Calculated properties

r2SCAN+rVV10 predicts that C2H6 over chlorinated rutile TiO2(110) bearing Cl at 2.6 nm⁻² in terminal and 2.6 nm⁻² in bridging sites (0.87 intact molecules per nm²) has a Q_Bader(adsorbate), net of 0.03 e and an adsorption-induced change in vacuum level, ΔE_vac of -0.26 eV.

rev-vdW-DF2 gives N2H4 on F/Rh(111) at an F precoverage of 11.9 atoms/nm² (cell cross-section 1.01 nm^2) an adsorbate net charge from Bader charge analysis of 0.65 e, a ΔΦ (after minus before adsorption) of -1.03 eV and a largest harmonic frequency of the adsorbed species of 3317 1/cm.

rev-vdW-DF2 gives SiH3 adsorbed on silicon-terminated NbSi2(10-12) after deposition of 13.7 at./nm² of silicon (cell cross-section 1.53 nm^2) (remark: the layer has a lower arrangement that the search missed) an adsorbate net charge from Bader charge analysis of 0.09 e, a ΔΦ (after minus before adsorption) of -0.13 eV and a largest harmonic frequency of the adsorbed species of 2156 1/cm.

rev-vdW-DF2 gives atomic H on tetragonal-phase WSi2(112), Si termination, precovered by 4.0 N(CH3)2 groups per nm² (cell cross-section 1.24 nm^2) an adsorbate net charge from Bader charge analysis of -0.64 e, a ΔΦ (after minus before adsorption) of 0.06 eV and a largest harmonic frequency of the adsorbed species of 1947 1/cm.

rev-vdW-DF2 gives NH3 on Ru(10-15) at an initial Cp coverage of 1.8 nm⁻² (cell cross-section 1.69 nm^2) an adsorbate net charge from Bader charge analysis of 0.10 e, a ΔΦ (after minus before adsorption) of -0.21 eV and a largest harmonic frequency of the adsorbed species of 3440 1/cm.

rev-vdW-DF2 gives Al(CH3CH(CH2)CH3)(hfac) adsorbed on Al/Cu-terminated θ-CuAl2(101) (hfac: hexafluoroacetylacetonate) an adsorbate net charge from Bader charge analysis of -1.17 e, an adsorption-induced work function change at a coverage of one adsorbate per 1.88 nm² of 0.06 eV and a largest harmonic frequency of the adsorbed species of 3099 1/cm.

rev-vdW-DF2 gives NH2/Ir(211) with 1.6 EtCp nm⁻² preadsorbed (cell cross-section 1.82 nm^2) an adsorbate net charge from Bader charge analysis of -0.26 e, a ΔΦ (after minus before adsorption) of -0.20 eV and a largest harmonic frequency of the adsorbed species of 3443 1/cm.

rev-vdW-DF2 gives SiH3N(CH3)2 adsorbed on Ru/Si-terminated CsCl-type RuSi(110) precovered with 12.3 F per nm² (0.97 nm² cell) (remark: the surface itself rearranges; the layer rearranges into a lower form than its reference; an adsorbed state may be short-lived; it may split as it lands; the layer has a lower arrangement that the search missed; may include a further rebuilding of the surface) an adsorbate net charge from Bader charge analysis of 0.45 e, a ΔΦ (after minus before adsorption) of -1.11 eV and a largest harmonic frequency of the adsorbed species of 3088 1/cm.

r2SCAN+rVV10 predicts that MoF6 adsorbed on Ge(100)-(2×1), with one OH and one H on each dimer, and every OH on the same side of the row (coverage 0.78 per nm², intact) (remark: the gap nearly closes, so it's sensitive to the cell and method) has a Q_Bader(adsorbate), net of -0.37 e and an adsorption-induced change in vacuum level, ΔE_vac of 0.77 eV.

r2SCAN+rVV10 predicts that octafluorocyclobutane adsorbed on Si(111), with one Cl on each top Si atom (0.87 intact molecules per nm²) has a Q_Bader(adsorbate), net of -0.02 e and an adsorption-induced change in vacuum level, ΔE_vac of -0.01 eV.

r2SCAN+rVV10 gives SiH2Cl2 on AlN(10-10) with every top Al capped by one NH2 and every top N capped by one H (1.08 intact molecules per nm²) (remark: partly dissociated, with a bond stretched by over 18%) a Q_Bader(adsorbate), net of -0.04 e and an adsorption-induced change in vacuum level, ΔE_vac of 1.64 eV.

rev-vdW-DF2 predicts that atomic O adsorbed on Mo(110) precovered with 5.3 I per nm² (1.12 nm² cell) has an adsorbate net charge from Bader charge analysis of -1.07 e, a ΔΦ (after minus before adsorption) of 0.09 eV and a largest harmonic frequency of the adsorbed species of 509 1/cm.

r2SCAN+rVV10 gives Sn(NMe2)4 adsorbed on θ-TaN(0001), with a full layer of NH in the places of the next N (1.12 intact molecules per nm²) (remark: an idealized termination) a Q_Bader(adsorbate), net of 0.00 e and a change in surface work function due to the adsorbate of -0.35 eV.

rev-vdW-DF2 predicts that Pt(CH3)2(CO)2 on PtSi(011) (axes b < a < c), Si termination, precovered with 5.7 Cl per nm² (cell cross-section 1.58 nm^2) (remark: the surface itself rearranges) has an adsorbate net charge from Bader charge analysis of 0.01 e, a ΔΦ (after minus before adsorption) of 0.02 eV and a largest harmonic frequency of the adsorbed species of 3042 1/cm.

rev-vdW-DF2 predicts that AlH2 adsorbed on Al-terminated Al3Ta(110) precovered with 17.9 Ta per nm² (1.4 nm² cell) (remark: an adsorbed state may be short-lived) has an adsorbate net charge from Bader charge analysis of -0.52 e, a ΔΦ (after minus before adsorption) of 0.10 eV and a largest harmonic frequency of the adsorbed species of 1241 1/cm.

rev-vdW-DF2 gives Co(Me-amd)2 adsorbed on Si-terminated CoSi2(111) precovered with 16.1 Si per nm² (1.49 nm² cell, Me-amd: N,N'-dimethylacetamidinate) an adsorbate net charge from Bader charge analysis of -1.38 e, a ΔΦ (after minus before adsorption) of -1.63 eV and a largest harmonic frequency of the adsorbed species of 3070 1/cm.

r2SCAN+rVV10 gives aniline adsorbed on amorphous Ta2O5 with 4.7 OH per nm² (0.79 intact molecules per nm²) (remark: one small patch, and a learned potential made the glass; the surface is metastable, as it has a lower form) a Q_Bader(adsorbate), net of 0.12 e and an adsorption-induced change in vacuum level, ΔE_vac of -0.11 eV.

r2SCAN+rVV10 predicts that PH3 on clean IrO2(110) (0.83 intact molecules per nm²) (remark: the thin slab distorts; at best metastable, as a reacted form is lower in r2SCAN+rVV10) has a Q_Bader(adsorbate), net of 0.45 e and a change in surface work function due to the adsorbate of -0.76 eV.

rev-vdW-DF2 predicts that atomic O adsorbed on Al-terminated D023-ZrAl3(110) has an adsorbate net charge from Bader charge analysis of -1.65 e, an adsorption-induced work function change at a coverage of one adsorbate per 1.47 nm² of 0.01 eV and a largest harmonic frequency of the adsorbed species of 603 1/cm.

rev-vdW-DF2 predicts that SiH3CH3/Mo3Si(110) (Si termination, PF3 precoverage 3.7 nm⁻²) (cell cross-section 1.35 nm^2) (remark: the layer rearranges into a higher form than its reference, and a lower one may exist) has an adsorbate net charge from Bader charge analysis of -0.19 e, a ΔΦ (after minus before adsorption) of -0.29 eV and a largest harmonic frequency of the adsorbed species of 3063 1/cm.

r2SCAN+rVV10 predicts that SiMe4 adsorbed on bare TiN(111), ending in Ti (1.08 intact molecules per nm²) (remark: the slab's magnetism is unchecked; the slab's magnetism is probably much exaggerated; at best metastable, as a reacted form is lower in r2SCAN+rVV10) has a Q_Bader(adsorbate), net of -0.67 e, a change in surface work function due to the adsorbate of -0.79 eV and an absolute value of the Hirshfeld magnetic moment on the adsorbate of 0.11 μB.